First-principles data

Crystal, System, Theory, Remark, Result
"Si(100)-(2×1), with one NH2 and one H on each dimer, and every NH2 on the same side of the row", "band of the Si-H stretch of SiH bonded to three Si (4 modes per cell), 1.2 nm² cell", r2SCAN+rVV10, -, lowest harmonic normal-mode frequency within the band 2121 1/cm; harmonic wave number of the uppermost mode in the band 2127 1/cm
α-cristobalite SiO2(101) with 4.9 single silanols per nm², "band of the torsion of CH3 bonded to N (3 modes per cell) at the reacting site before the step O-Hf(C5H5)(NMe2)2* → O-HfH(C5H5)(NMe2)* + MeN=CH2 (earlier: HfCp(NMe2)3 binds at O-H and loses NMe2 as HNMe2), 1.6 nm² cell", r2SCAN+rVV10, "such values missed their lab check in r2SCAN+rVV10; less sure, as it couples to atoms that were held", lowest harmonic normal-mode frequency within the band 302 1/cm; harmonic wave number of the uppermost mode in the band 346 1/cm; harmonic vibrational frequency for an electric field normal to the surface 336 1/cm; ν̃_harm for in-plane polarised light 310 1/cm